EuGe2I6 [C2/m, #12] was studied in r²SCAN+rVV10, where its energy above the hull (EAH) equals 17 meV/atom, its E_coh per atom equals 2.94 eV/atom, its theoretical density equals 5.08 g cm⁻³ and its energy of formation including the spin-orbit interaction equals -0.791 eV/atom. HfZr5Ru6 [Immm, #71] was studied in r2SCAN, where its real part of the dielectric constant at a wavelength of 633 nm equals 4.6 and its optical dielectric constant (imaginary part, 633 nm) equals 24.